First-principles data

1. GaBAs₂ (No. 156), cadmium replacing gallium (Cd(Ga)), 1 in 9: PBEsol calculated energy gap between occupied and unoccupied states 0.000 eV
2. Pb₂Cd₂SnSe₅ (No. 12), neutral cadmium vacancy (V(Cd)), 30-atom cell, from the pure elements: PET-OMat-S (machine-learned potential) ΔEf 1.06 eV
3. In₂GeSTe₂(110) surface (No. 107), 11.8 Å film: PET-OMAD-S (machine-learned potential) surface formation energy 0.19 J m⁻²
4. K2BF6 (Cm): PBEsol volume 15.0 A^3/atom
5. Sr₂ZnP₂ (No. 72): r²SCAN E_f -1.11 eV atom⁻¹
6. Ag2HgSnS2Se2 (C2), As substituting for S, 1 in 8: r²SCAN a-axis length 13.53 angstrom, length of lattice vector b 5.878 angstrom, c lattice constant 5.889 angstrom, doped-site bond distance d_avg, averaged over the 4 nearest neighbours 2.551 angstrom, volumetric strain based on volume per atom 0.425 %
7. ordered GaP₀.₈Sb₀.₂(010) surface (No. 8), 7.9 Å film: mBEEF E_vac − E_CBM 4.10 eV
8. Ca2W2N5 (C2/m), (001) surface, 17.1 Å film: PET-MAD-S 1.6 (machine-learned potential) surface formation energy 0.62 J m⁻²